DFT results

Compound; Symmetry; Case; Theory; Remark; Result
V-doped 2H-MoS₂ (P63/mmc) with 4.17% of Mo sites substituted (7.7×10²⁰ cm⁻³); -; bulk layered material, ordered neutral dopants, lattice constants fixed at pristine r2SCAN+rVV10 values, SOC neglected; HSE06 on r2SCAN+rVV10 geometries; not checked against measurements; dopant scattering potential for holes (rms matrix element times cell volume, between states 0.66 Å⁻¹ apart and 0.62 eV from the band edge) 110 eV Å³
(Al, Nb) co-doped monoclinic HfO₂ (P21/c) with 3.12% Al and 3.12% Nb on the cation sites; -; 0 GPa, Hf₃₀AlNbO₆₄ quasirandom supercell, single configuration; LDA; -; "mean static permittivity (at fixed strain) 17.9; lowest principal static permittivity (at fixed strain) 14.6; middle principal static permittivity (at fixed strain) 18.6; highest principal static permittivity (at fixed strain) 20.5"
β-Ga2O3; C2/m; interstitial N, net spin 2 μB at charge +1 and 1 μB at charge 0, in a metastable form at charge +1; r2SCAN + one-dimensional multiphonon theory with HSE06 coupling; "from an extrapolated curve; other routes probably dominate; depends on where the coupling is taken; such values missed their lab check badly, and real capture can be far faster"; direct multiphonon capture cross-section at 300 K (electron capture at charge +1) 3.9e-15 cm²
fluorine-passivated α-Al₂O₃(0001) with 10.2 fluorine atoms per nm²; -; reaction Al* + 3 F* → Al vacancy + AlF3(g) at a top Al atom (originally bonded to 3 F and 3 O), 1.37 nm² supercell with the surface rebuilt; rev-vdW-DF2//r2SCAN+rVV10; "not checked against measurements; the starting site has a lower form; the surface has many rebuilt forms, and lower ones may exist"; desorption energy of the etch product 4.03 eV
CH₃CCH adsorbed on the (110) facet of Al₃Ti with Al as the terminating layer; -; -; RPBE//rev-vdW-DF2; the same calculation in rev-vdW-DF2 missed its lab check; "adsorption energy (negative if bound) -1.09 eV; formation energy (against CH4(g) and H2(g)) 3.88 eV"
CuAu-ordered Ga₀.₅Al₀.₅As; -; C dopant on an Al site (C_Al), ordered phase of the alloy; r2SCAN with HSE06 band edges; this method missed its lab check; "highest stable charge 1 e; lowest stable charge -1 e"
amorphous InGaZnO4; -; 24 Zn atoms, defect-free, quenched sample 4; HSE06 on r2SCAN geometries; "such values missed their lab check; a learned potential made the glass"; "mean size of the quadrupole coupling C_Q of ⁶⁷Zn (over all) 24.3 MHz; mean size of the quadrupole coupling C_Q of ⁶⁷Zn (over the 21 bonded to 4 O) 23.2 MHz"
S substituting for Sc at the coincidence interface of Al3Sc(111) with Si-terminated 3C-SiC(111); -; Γ = 1/1.16 atoms/nm², 4:13 interface supercell, twisted by 13.9°, SiC lattice strained 4.1% and 4.1%; PBEsol; "the same calculation in r2SCAN missed its lab check; an idealized interface, with no sites tried inside the SiC; the conductor would break within itself first; includes a transfer of charge that parted faces wouldn't have"; Rice-Wang change in the work of separation per solute atom (negative if embrittling) (solute on the SiC fracture surface) -0.09 eV
methylated a-SiO₂ slab modeling SiOCH, bearing 2.8 Si-CH₃ groups and 1.4 OH groups per nm²; -; "reaction C4H10O3P* + H2 → BuPO3H2 + H* at a full inhibitor layer of butylphosphonic acid (bound by BuPO3H2 + OH* → PC4H10O3* + H2O; 0.7 per nm²), 10 Pa gas pressure, 1.45 nm² cell"; transition-state theory on optB88-vdW//r2SCAN+rVV10; "r2SCAN+rVV10 missed its lab check on layers' densities and losses; one patch of a glass that a learned potential made; the slab may have a lower form"; "log10 of the net rate per site in s⁻¹, ignoring competing reactions (150 °C) -18.2; log10 of the net rate per site in s⁻¹, ignoring competing reactions (250 °C) -14.3; log10 of the net rate per site in s⁻¹, ignoring competing reactions (350 °C) -11.7; log10 of the net rate per site in s⁻¹, ignoring competing reactions (450 °C) -9.8"
gaseous MnH2⁺; -; quintet, rearranged, cation of: manganese dihydride; ωB97X-D3(BJ); -; "Hirshfeld charge on the Mn atom 0.85 e; Hirshfeld charge on each H atom 0.08 e; Hirshfeld spin population on the Mn atom 4.00; Hirshfeld spin population on each H atom 0.00"
gas-phase dissociation Si(OMe)3 → Si(OMe)2 + OCH3; -; -; CCSD(T)//ωB97X-D3(BJ); not checked against measurements; bond dissociation energy at 0 K 2.84 eV
bare Cu(111); -; "reaction Ru(EtCp)2 → C14H17Ru* + H* (by C-H scission; Ru(EtCp)2 = bis(ethylcyclopentadienyl)ruthenium) at a full inhibitor layer of butanethiol (bound by BuSH → C4H9S* + ½ H2; 6.1 per nm²), 1.48 nm² cell"; optB88-vdW//r2SCAN+rVV10; "not checked against measurements; a surface atom is drawn up, over an unknown barrier; from a constrained structure, not a true saddle"; "transition-state energy (relative to the separated reactants) 2.58 eV; activation barrier (from the adsorbed state) 3.23 eV; shift of the transition-state energy by the inhibitor (inhibited less uninhibited surface, each at its best site) 2.41 eV"
the reaction Rh(Me-amd)(CO)* → Rh(Me-amd)* + CO* on Rh(111); -; Me-amd: N,N'-dimethylacetamidinate; RPBE//rev-vdW-DF2; "an earlier saddle may be higher; the top lies below the separated reactants or products"; activation barrier from the adsorbed reactant 0.59 eV
Mo self-diffusion along the coincidence interface of Mo(110) with Ti-terminated TiN(111); -; near-coincidence 14:13 cell, rotated through 0.8°, TiN layer under 0.2% and -2.7% in-plane strain; PBEsol; "the same calculation in r2SCAN missed its lab check; an idealized interface"; "migration barrier of the Mo vacancy (along [-111]) 0.96 eV; migration barrier of the Mo vacancy (along [1-12]) 0.96 eV; migration barrier of the Mo self-interstitial (along [-111]) 0.35 eV; migration barrier of the Mo self-interstitial (along [1-12]) 0.35 eV"
gas-phase dissociative ionization e⁻ + Sn(OMe)3 → Sn(OMe)2 + OCH3⁺ (rearranged) + 2 e⁻; -; -; PBE0-D3(BJ)//ωB97X-D3(BJ); not checked against measurements; thermochemical threshold energy at 0 K 8.49 eV
Al at the Cu/TaN coincidence phase boundary, (111) plane of Cu against the N-terminated (0001) plane of WC-type TaN; -; Γ = 1/0.66 atoms/nm², 4:3 interface supercell, twisted by 30°, TaN lattice strained -0.6% and -0.6%; r²SCAN; "this method missed its lab check; an idealized interface, with no sites tried inside the TaN; the fracture surfaces are metastable"; "Rice-Wang change in the work of separation per solute atom (negative if embrittling) (solute on the TaN fracture surface) -0.54 eV; change in the work of separation per area (solute on the TaN fracture surface) -0.13 J/m²"
(111)-oriented SrTiO₃/CaZrO₃ perovskite superlattice; -; 1 and 1 cation planes in turn, stress-free, space group Pc, pseudocubic axes a ≤ b ≤ c, single domain at 0 K and fixed strain; PBEsol; "the same calculation in r2SCAN+rVV10 missed its lab check; the cell is polar, so this may be a frozen ferroelectric's response; omits the quantum motion that keeps real SrTiO3 non-polar"; "mean static permittivity 65.8; static permittivity normal to the layers 64.2; static permittivity along a 72.3; static permittivity along b 62.6; static permittivity along c 62.6"
TiN(111) with a mixed O/OH termination (O:OH = 2:1) filling all sites of the next N layer; -; "C atom (in C4H12N, which has no bond to the surface; bonded to 2 H, N and C) of reacted BuNH2 (turned into C4H12N (with H from the slab, with no bond to the surface)), 1.08 nm⁻² coverage"; PBEsol ΔSCF on r2SCAN+rVV10 geometries; "not checked against measurements; an idealized termination; other products may be lower; a charge-transfer final state, so the main line may lie higher"; core-level C 1s binding-energy shift (relative to C bonded to 2 H, N and C in gaseous BuNH2, after adding the adsorbate-free surface's work function) 0.22 eV
the reaction SiFI3* → SiFI2* + I* on Si-terminated NiSi2(111); -; -; harmonic transition-state theory on rev-vdW-DF2; "this method missed its lab check on barriers; the saddle is mainly another motion than the bond's breaking"; "log10 of the forward rate constant in s⁻¹ (200 °C) 10.5; log10 of the forward rate constant in s⁻¹ (300 °C) 10.9; log10 of the forward rate constant in s⁻¹ (400 °C) 11.1; log10 of the backward rate constant in s⁻¹ (300 °C, per site at unit coverages) 0.6; log10 of the reaction probability per collision from the gas (300 °C) -1.1"
a shorted capacitor of tetragonal (P4mm) KNbO3 (001) between Al(001) electrodes; -; 16 cation planes thick, ending in NbO2 below and KO above, fcc Al strained to fit the film, abrupt single-domain model, polarized toward the top interface, at the interface that the polarization points toward; r2SCAN+rVV10; "not checked against measurements; an electrode reconstructed"; "distance from the film's outermost cations to the electrode's first plane 2.59 Å; buckling of the electrode's first plane 1.06 Å; Bader charge of the nearer half of the electrode 3.66 e/nm²; mean Bader charge of the film's outermost O -1.49 e; greatest height of the film's O beyond its outermost cations 0.29 Å"
TiSi₂; Fddd, #70; isolated [010] nanowire with a diameter of 0.81 nm, made, a shortest and c longest, Ti₁₀Si₂₀ per period, 30 atoms in total; r²SCAN; "not checked against measurements; partly reconstructed from the ideal cut; magnetic here, unlike the bulk, perhaps spuriously"; "excess energy over the bulk crystal (0 K) 0.822 eV/atom; excess energy per nominal surface area (0 K) 1.90 J/m²"
elementary step AlH(CH₃)₂I* + * → AlH(CH₃)₂* + I* on θ-CuAl₂(001) with Al termination; -; -; optB88-vdW//rev-vdW-DF2; the same calculation in rev-vdW-DF2 missed its lab check; activation barrier from the adsorbed reactant 0.05 eV
MnP-type NiSi(010)/7 S atoms per nm²/MnP-type NiSi(010) junction; -; lower layer first, close-packed rows parallel; r²SCAN; "this method missed its lab check; an idealized interface"; work of separation (at the weakest cut) 0.78 J/m²
second intermediate in the aqueous cleavage of the Si-Ge bond of SiH2(GeH3)-GeH3 (a cluster model of SiGe) by HF with acetic acid; -; "3 further explicit waters, etchant at 1 mol/L, its parts already together, associative path; at this point: with the bond broken and a new group on the center"; B3LYP-D4/C-PCM; -; "Si-Ge distance (bond to the leaving group) 3.603 Å; Si-F distance (new bond) 1.660 Å; angle between the new bond and the bond to the leaving group 160 degrees"
a-HfO₂ with an OH site density of 6.7 sites/nm²; -; reaction O-H* + SiMe3(NHSiMe3) → O-SiMe3* + SiMe3(NH2) (SiMe3(NHSiMe3) = hexamethyldisilazane), in-plane cell area 1.19 nm²; rev-vdW-DF2//r2SCAN+rVV10; "not checked against measurements; one patch of a glass that a learned potential made"; "reaction energy (from the separated reactants to the adsorbed products) -1.34 eV; reaction energy (from the separated reactants to the separated products) -0.55 eV; desorption energy of the gaseous product 0.79 eV"
clean Al(110) surface after uptake of 13.3 F atoms/nm²; -; removal of one surface atom as AlF(g), 0.90 nm² slab cell; RPBE//r2SCAN+rVV10; "not checked against measurements; a rebuilt layer, which a real surface needn't reach; an upper bound"; removal energy (at the easiest site found, with any ligands taken from the surface) 1.68 eV
gaseous Nb(NtBu)(NEt2); -; name: (tert-butylimido)(diethylamido)niobium; ωB97M-V without VV10//ωB97X-D3(BJ); a ground state's spin is unsure; dipole moment 1.68 D
amorphous In-Ga-Zn oxide (In:Ga:Zn = 1:4:1); -; "O atom (bonded to 1 In and 2 Ga; 3.91 Å from the defect) at interstitial H (charge -1; as a hydroxyl; nearest metals Ga at 2.4 Å, Zn at 2.6 Å, In at 2.8 Å, In at 2.9 Å and Ga at 3.2 Å)"; LAK on r2SCAN geometries; "such values missed their lab check; a learned potential made the glass; metals trap two of the electrons, and in HSE06 such forms are almost never as stable as charge +1; the sign means little, as η is near 1"; quadrupole coupling C_Q of ¹⁷O 3.45 MHz
O-adsorbed NiAl(110) (θ = 17.3 O/nm², initially adsorbate-free surface); -; 0.92 nm² slab cell; rev-vdW-DF2//r2SCAN+rVV10; "a rebuilt layer, which a real surface needn't reach; r2SCAN+rVV10 missed its lab check on level shifts; r2SCAN+rVV10's magnetism here may be an artefact"; "work function 6.21 eV; change in work function from the unmodified surface 1.32 eV"
rhombohedral (R3m) InGaZnO₄ in which 6.25% of the Ga is replaced by Y ([Y] = 7.7×10²⁰ cm⁻³); -; crystal with separate Ga and Zn layers, neutral dopants in a periodic supercell, undoped r2SCAN lattice parameters, without SOC; r²SCAN; the same calculation in HSE06 missed its lab check; calculated change in the band gap on doping (between the host-like band edges) 0.071 eV
otherwise H-terminated 4H-SiC(0001̄); -; "reaction SiHCl(g) → SiHCl* (addition to dangling bonds; the Si atom bridges the two sites) at two neighbouring top atoms (bare C and bare C), in-plane supercell area 0.98 nm²"; rev-vdW-DF2//r2SCAN+rVV10; "not checked against measurements; one of the step's bonds has already formed"; adsorption energy before reaction (negative if bound) -2.96 eV
freestanding (001)-oriented HfO₂ thin film 6 cation layers thick, cut from the ferroelectric orthorhombic Pca2_1 phase; -; polar axis [001], 1×2 slab with 2 OH⁻ added to the positively poled face and 2 H⁺ to the negatively poled face, 2 Hf replaced by In and 1 O removed per 52 Å² cell, In in the outermost cation layer of the negatively poled face; PBEsol on r2SCAN+rVV10 geometries; not checked against measurements; solution energy (taking up bixbyite In2O3 and giving off monoclinic HfO2) -0.249 eV per In